Computed values

1. triclinic Gd$_{3}$CuO$_{6}$ [P$\bar{1}$, #2], (110)-oriented surface, 11.8 Å slab: HISS total magnetic moment per atom 2.1 μ_B/atom
2. monoclinic Pb$_{4}$SSe$_{3}$ [P2$_{1}$/m, #11], (100)-oriented surface, 8.6 Å slab: DFT-PBEsol ionization potential (IP) 4.6 eV
3. orthorhombic Ru$_{2}$PtCuAl$_{2}$ [Cmmm, #65], (010)-oriented surface, 12.6 Å slab: DFT-HSE06 electron work function 5.0 eV
4. triclinic H$_{4}$MnPO$_{5}$F [P$\bar{1}$, #2], $\mathrm{Fe_{Mn}}$, 1 of 4 replaced: DFT-HSE06 theoretical maximum bandgap in the neighbourhood of the Fermi energy 4.103 eV, theoretical ε(lowest unoccupied) − ε(highest occupied) 4.103 eV, total spin moment m$_{s}$ of the cell 19 μ_B, largest single-site spin moment (m$_{max}$) 4.462 μ_B
5. tetragonal LaCr$_{2}$Si$_{2}$C [P4/mmm, #123], $\mathrm{Si_{Cr}}$ (q = 0), 24-atom supercell: DFT-r2SCAN (remark: doubtful) largest single-site spin moment (m$_{max}$) 1.698 μ_B
6. cubic MoAl [Fd$\bar{3}$m, #227], (110)-oriented surface, 6.5 Å slab: DFT-HSE06 theoretical E$_{g}$ 0.0 eV
7. trigonal HfZrN$_{2}$ [P321, #150]: DFT-r2SCAN V/N 13 Å^3/atom
8. Hf6C [P-31m], neutral Hf vacancy, 28-atom cell, C-rich: OFR2 (remark: doubtful: it includes the strain energy of another functional's geometry) E$_{f}$ 3.4 eV
9. tetragonal SrAg$_{2}$Te$_{2}$ [I4/mmm, #139], (100)-oriented surface, 4.2 Å slab: DFT (LDA) electron affinity (EA) 3.7 eV
10. orthorhombic MgCd$_{3}$O$_{4}$ [Cmmm, #65]: DFT (LDA) theoretical ε(lowest unoccupied) − ε(highest occupied) 0.000 eV
11. monoclinic HfZr$_{2}$Ir$_{2}$Cu [C2/m, #12]: DFT-PBEsol (remark: doubtful: it relaxed to a cell whose proportions differ from the given one's by over 8%) DOS within ~0.4 eV of E$_{F}$ 0.668 states/eV per atom, E$_{mix}$ (ref. Zr$_{3}$Ir$_{2}$Cu and Hf$_{3}$Ir$_{2}$Cu, both Cmmm) -2.529 meV per atom
12. rhombohedral In$_{2}$PbBr$_{6}$ [R3, #146], $\mathrm{Hg_{In}}$ (site 1 of 2), 1 of 8 replaced: DFT-PBEsol substitution energy E$_{sub}$ 2.1 eV
13. tetragonal Al$_{3}$NP$_{2}$ [P$\bar{4}$m2, #115], $\mathrm{Si_{P}}$ (site 3 of 3), 1 of 16 replaced: DFT-PBEsol (remark: doubtful) total spin moment m$_{s}$ of the cell 0.111 μ_B, largest single-site spin moment (m$_{max}$) 0.033 μ_B
14. Zr5BN4 [I4/m]: SCAN+rVV10 DOS within ~0.4 eV of E$_{F}$ 0.269 states/eV per atom
15. Pd2Cu5 [C2/m]: PET-OMat-S (machine-learned potential) Debye temperature derived from elastic moduli 320.0 K
16. tetragonal Co$_{5}$Ga$_{4}$Al [P4/mmm, #123], (110)-oriented surface, 6.0 Å slab: DFT (LDA) (remark: doubtful: it includes the strain energy of another functional's geometry) γ$_{surf}$ 2.2 J/m²